Simulation summary

With transition-state theory on HSE06-D3(BJ)//r2SCAN+rVV10 with a CCSD(T) cluster correction, we obtain for the etch step (*O)SiF3 + CH3F(g) → *OCH3 + SiF4(g) (CH3F breaking the last Si-O back bond; once the site has reacted with 1 HF) on amorphous SiO2 with 4.1 F per nm² (at the Si that starts bonded to F at 1.56, F at 1.57, F at 1.57 and O at 1.61 Å, whose 1.61 Å bond breaks, 1.45 nm² cell) (remark: r2SCAN+rVV10 missed its lab check on barriers; one patch of a glass that a learned potential made; one site of one small amorphous model; the surface is metastable, as it has a lower form) a log₁₀[r(1 Torr, 25 °C)/s⁻¹] for reaction from the gas phase (r per free site) of -39.2, a log₁₀[r(1 Torr, 250 °C)/s⁻¹] for reaction from the gas phase (r per free site) of -21.7, a log₁₀[r(1 Torr, 600 °C)/s⁻¹] for reaction from the gas phase (r per free site) of -12.2 and a common logarithm of the rate coefficient in s⁻¹ for crossing the barrier from the adsorbed state at 25 °C of -31.2.
With r2SCAN+rVV10, we obtain for the reaction SiHCl* → SiH* + Cl* (decomposition of an adsorbed fragment; the group's Cl moves to a surface Si atom that is two bonds from its site) bridging the two atoms of one dimer (Si and Si) on otherwise unpassivated Si(001)-(2×1) (2.36 nm² cell) (remark: not checked against measurements) a ΔrE of 0.04 eV.
With PBEsol on rescaled r2SCAN geometries, we obtain for a freestanding 0.77-nm-thick (100)-oriented thin film of NiSi in Pnma (12 atomic layers, both faces Si-terminated and cut 0.87 Å above the next Ni layer, with 5.4 Cl atoms/nm² adsorbed in an ordered layer on the top face, 300 K, current along [001]) (remark: not checked against measurements) a ballistic conductance per unit width G/W of 3.33 G₀/nm, a ballistic conductance per unit area of 0.337 ×10¹⁵ S/m², a (G_bal/A)/(G_bal/A)_bulk of 0.658, a fraction of bulk conductivity at the same constant scattering time of 0.354 and a ballistic conductance relative to the clean film along the same crystal direction of 0.805.
Calculations on an O atom (bonded to 2 In and 1 Ga; to 2 In and 2 Ga without the defect; 2.25 Å from the defect) at an O vacancy (charge 0; the missing O was bonded to 1 In and 2 Ga; nearest metals Ga at 1.6 Å, Ga at 1.8 Å, In at 2.2 Å, Ga at 3.2 Å and Ga at 3.5 Å) in amorphous oxide of In and Ga in the atomic ratio 1:2 with LAK on r2SCAN geometries (remark: such values missed their lab check; a learned potential made the glass) yield an electric quadrupole coupling constant C_Q of the O-17 nucleus of -4.87 MHz.
Calculations on the reaction Si-O + HF → Si-F + H-O of one molecule with one Si-O bond in amorphous SiOₓ with x = 1.5 (modelled as Si44O66) (at one 1.64 Å bond picked as typical, with the attacked Si bonded to 4 O, and the leaving O to 2 Si at an angle of 124° to the bond, at the transition state) with r2SCAN+rVV10 (remark: the glass is a bond-switching model; the highest of 2 saddles) yield an imaginary-mode wavenumber with the rest of the host held rigid of 720 cm-1, a Si–O distance (attacked atom to leaving atom) of 1.78 angstrom, a d(Si–F) between the attacked atom and the F from the molecule of 1.98 angstrom, a F(molecule)–H(transferred) distance of 1.23 angstrom and an O(leaving)–H(transferred) distance of 1.17 angstrom.
Calculations on gas-phase cleavage of the parent ion AsH2⁺ into the fragment ion AsH⁺ and atomic H with ωB97M-V//ωB97X-D3(BJ) (remark: not checked against measurements) yield a 0 K dissociation energy of 3.06 eV.
Calculations on the dissociation of adsorbed CHNH to adsorbed CH and NH on Si-terminated TiSi(210) (lattice constants b < c < a) with harmonic transition-state theory on r2SCAN+rVV10//rev-vdW-DF2 (remark: the same calculation in rev-vdW-DF2 missed its lab check on barriers) yield a log10 of the forward rate coefficient in s⁻¹ at 200 °C of 4.7, a log10 of the forward rate coefficient in s⁻¹ at 300 °C of 6.3, a log10 of the forward rate coefficient in s⁻¹ at 400 °C of 7.3 and a 300 °C reverse rate constant per site at unit coverages, log10(k/s⁻¹) of -3.5.
Calculations on the Ir(211) surface reaction step IrF6(s) + BH2(s) → IrF5(s) + BH2F(s), with (s) denoting an adsorbed surface species with rev-vdW-DF2 (remark: this method puts whole depositions too far uphill; a bond is so stretched that an adsorbate may be little more than its pieces) yield a ΔE_rxn (species adsorbed separately) of -1.50 eV.
With r2SCAN+rVV10, we obtain for a gain peak (mostly the symmetric N-H stretch of weakly hydrogen-bonded NH2 bonded to Al) in the infrared difference spectrum (after less before, reacting groups only, field normal to the surface, 20 cm-1 line width) of the step N-H* + Hf(NMe2)4 → N-Hf(NMe2)3* + HNMe2 on AlN(10-10) fully covered with Al–NH2 and N–H groups (one adsorbate per top-layer Al or N) (0.9 nm² cell) (remark: not checked against measurements; noisy force constants; the product may have lower forms) an increase in IIR per cell, reported as one line of the same peak amplitude of 4.3 km/mol.
Calculations on tetragonal (P42/nmc) Hf0.5Zr0.5O2 with Gd on 6.25% of the cation sites and compensating vacancies on 1.56% of the O sites (clamped to the polar phase's (111) plane at 0% biaxial strain, in its own lowest orientation, one quasi-random Hf15Zr15Gd2O63 cell) with HSE06 on r2SCAN+rVV10 geometries (remark: not checked against measurements; the tetragonal cell is distorted, and is tetragonal only on average; 4f levels left out) yield a computed energy band gap (counting any defect levels) of 5.52 eV.
Calculations on a neutral Fe atom interacting with a neutral Lu atom in vacuum (lowest electronic state found, relative to the separate atoms) with scalar-relativistic ωB97M-V (remark: not checked against measurements) yield an interaction energy at a separation of 1.3 Å of 24.18 eV, an interaction energy at a separation of 1.4 Å of 14.02 eV, an interaction energy at a separation of 1.5 Å of 8.186 eV, an interaction energy at a separation of 1.6 Å of 4.790 eV, an interaction energy at a separation of 1.8 Å of 1.382 eV and an interaction energy at a separation of 2 Å of 0.258 eV.
With B2GP-PLYP-D3(BJ)//ωB97X-D3(BJ), we obtain for the gas-phase dissociation Al(MeCp) → Al + MeCp (remark: not checked against measurements) a bond dissociation energy (BDE) at 0 K of 3.92 eV.